CaMgPH [P4/nmm]
functional: PET-OMAD-S (machine-learned potential)
V/N: 16.8 Å³ per atom